HSE06 + spin-orbit coupling run on GaAs1−xSbx (x = 0.1875)/GaAs1−xSbx (x = 0.8125) interface, strained to GaAs0.5Sb0.5 (001) finished: conduction band step from the first layer to the second layer = 0.432 eV, valence band step from the second layer to the first layer = -0.402 eV, theoretical band gap of the first layer = 0.603 eV, theoretical band gap of the second layer = 0.633 eV
a dielectric-dependent hybrid + spin-orbit coupling run on La0.5Y0.5Al0.5In0.5O3/SrZr0.25Ti0.75O3 on NdGaO3(001) (remark: this method failed a lab check: barrier for electrons) finished: conduction band step from the first layer to the second layer = -2.63 eV
HSE06 + spin-orbit coupling run on Hg0.25Zn0.625Cd0.125S/ZnSe interface, strained to GaAs (001) finished: conduction band step from the first layer to the second layer = 0.639 eV, valence band step from the second layer to the first layer = -0.386 eV, theoretical band gap of the first layer = 2.07 eV, theoretical band gap of the second layer = 2.32 eV
HSE06 + spin-orbit coupling run on GaSb/Al0.8125Ga0.1875Sb on GaAs0.25Sb0.75(001) finished: conduction band step from the first layer to the second layer = 0.138 eV, valence band step from the second layer to the first layer = 0.372 eV, theoretical band gap of the first layer = 0.679 eV, theoretical band gap of the second layer = 1.19 eV
HSE06 + spin-orbit coupling run on In0.5Al0.5As0.25Sb0.75/GaSb interface, strained to GaSb (001) finished: conduction band step from the first layer to the second layer = -0.126 eV, valence band step from the second layer to the first layer = -0.268 eV, theoretical band gap of the first layer = 0.983 eV, theoretical band gap of the second layer = 0.589 eV
a dielectric-dependent hybrid + spin-orbit coupling run on SrHfxTi1−xO3 (x = 0.75)/Ba0.5Sr0.5Zr0.75Sn0.25O3 interface, strained to SrHf0.75Ti0.25O3 (001) (remark: this method failed a lab check: barrier for electrons) finished: conduction band step from the first layer to the second layer = 1.01 eV
a dielectric-dependent hybrid + spin-orbit coupling run on Ba0.5Pb0.5Ti0.75Ge0.25O3/CaSnO3 on BiAl0.25Sc0.75O3(001) (remark: this method failed a lab check: barrier for electrons) finished: conduction band step from the first layer to the second layer = 0.668 eV
a dielectric-dependent hybrid + spin-orbit coupling run on CaxPb1−xTiO3 (x = 0.5)/NaTaO3 interface, strained to SrTiO3 (001) (remark: this method failed a lab check: barrier for electrons) finished: conduction band step from the first layer to the second layer = 0.452 eV
HSE06 + spin-orbit coupling run on GaN/In0.3125Al0.625Ga0.0625N on GaN(10−10) finished: conduction band step from the first layer to the second layer = -0.240 eV, theoretical band gap of the first layer = 3.22 eV
HSE06 + spin-orbit coupling run on GaAs/GaP interface, strained to GaAs0.5625P0.4375 (110) finished: conduction band step from the first layer to the second layer = 0.130 eV, valence band step from the second layer to the first layer = 0.533 eV, theoretical band gap of the first layer = 1.42 eV, theoretical band gap of the second layer = 2.08 eV
HSE06 + spin-orbit coupling run on InP/InAs1−xPx (x = 0.5625) interface, strained to InP (110) finished: conduction band step from the first layer to the second layer = -0.157 eV, valence band step from the second layer to the first layer = -0.308 eV, theoretical band gap of the first layer = 1.38 eV, theoretical band gap of the second layer = 0.919 eV
HSE06 + spin-orbit coupling run on AlxGa1−xSb (x = 0.25)/AlxGa1−xSb (x = 0.6875) interface, strained to Al0.25Ga0.75Sb (001) finished: conduction band step from the first layer to the second layer = 0.294 eV, valence band step from the second layer to the first layer = 0.192 eV, theoretical band gap of the first layer = 0.872 eV, theoretical band gap of the second layer = 1.36 eV